GW (G0W0@HSE06) predicts that MgIn2Se2Te2 (C2) (biaxially strained by -2.4% in the (001) plane) has a calculated band gap of 2.2 eV.

HSE predicts that eta-AuSn4 (Ccce) has a calculated band gap of 0.0 eV.

HSE03 predicts that Sc2MnCdC (P4/mmm) (using the Sc2MnAuC cell parameters) has a calculated band gap of 0.0 eV.

GGA-PBEsol predicts that FeCoZn (P6_3/mmc) has a calculated band gap of 0.0 eV.

r²SCAN predicts that MoCoNi2 (P4/mmm) has a calculated band gap of 0.0 eV.

HSE gives Ti2MnF9 (P-3m1) a calculated band gap of 0.0 eV.

r²SCAN gives AuRhO2 (R-3m) (shear strain of +3.6% between the [1-100] and [0001] directions) a calculated band gap of 0.6 eV.

HSE gives ScTaCo4Ga2 (P-6m2) a calculated band gap of 0.0 eV.

PBEsol+DMFT gives V2FeNi3 (P4/mmm) (using the Mn2FeNi3 cell parameters) a calculated band gap of 0.0 eV.

HSE gives K6Na6BiSb3 (Cm) a calculated band gap of 0.7 eV.

v2-sregTM predicts that BaGeAs2O8 (C2/m) (biaxially strained by -0.8% in the (001) plane) has a calculated band gap of 3.4 eV.

r²SCAN predicts that Heusler ZrCo2Sn (Fm-3m) has a calculated band gap of 0.0 eV.

WC predicts that LaCdPS (R-3m) has a calculated band gap of 0.5 eV.

HSE predicts that CdZn3Se2Te2 (Pmm2) has a calculated band gap of 1.8 eV.

HSE06+D3(BJ) gives ordered Hf0.5Zr0.5O3 (Pm) a calculated band gap of 5.5 eV.

r²SCAN+D3(BJ)-ATM predicts that C6H8FNS2 (P4_1) has a calculated band gap of 3.8 eV.